DFT results

When the Σ31 (651)[-111] symmetric tilt grain boundary in diamond-cubic Si is calculated with hybrid DFT (HSE06) (remark: not checked against measurements; may depend on the cell's size), the grain boundary formation energy is 0.593 J m-2.
We ran DFT-PBEsol on polar orthorhombic (Pca21) HfO2 ((101) film at +1% biaxial strain, uniform polarization reversal through the tetragonal structure) (remark: not checked against measurements) and found that its polarization switching barrier is 73.8 meV per formula unit and its P_s = ΔP/2 along the c axis is 52.1 μC cm⁻².
We ran hybrid DFT (HSE06) on a nearest-neighbor Ge(Ga)–Hᵢ pair in wurtzite GaN (P6₃mc) (global-minimum configuration found for each charge state) (remark: the pair may not be bound; not checked against measurements) and found that its Fermi level above E_V at which the stable charge state changes between +2 and 0, for a hydrostatic volume change of -1.5% is 2.222 eV, its Fermi level above E_V at which the stable charge state changes between +2 and 0, for a hydrostatic volume change of +1.5% is 2.311 eV, its Fermi level above E_V at which the stable charge state changes between +2 and 0, with -2% biaxial strain in the (001) plane is 2.107 eV, its Fermi level above E_V at which the stable charge state changes between +2 and 0, with +2% biaxial strain in the (001) plane is 2.272 eV, its (+2/0) charge transition level above the VBM at -1% strain under uniaxial stress along [100], most favorable defect orientation is 2.201 eV and its (+2/0) charge transition level above the VBM at +1% strain under uniaxial stress along [100], most favorable defect orientation is 2.249 eV.
We ran transition-state theory on r2SCAN+rVV10 on the etch step (*Ge)2(*SiH)GeH + HF(g) → (*Ge)2(*SiH)GeF + H2(g) (HF replacing H) on Si₀.₅Ge₀.₅(100)-2×1 capped with one H per dimer atom (1.22 nm² slab cell) (remark: this method missed its lab check on barriers; a lower path may exist; one random arrangement of the alloy) and found that its log10 of the rate per vacant site in s⁻¹ for barrier crossing from the gas phase, 1 Torr and 25 °C is -16.3, its log10 of the rate per vacant site in s⁻¹ for barrier crossing from the gas phase, 1 Torr and 250 °C is -7.7, its log10 of the rate per vacant site in s⁻¹ for barrier crossing from the gas phase, 1 Torr and 600 °C is -3.0, its log10 k (k in s⁻¹) at 25 °C, starting from the adsorbed state is -10.9 and its log10 k (k in s⁻¹) at 250 °C, starting from the adsorbed state is -0.9.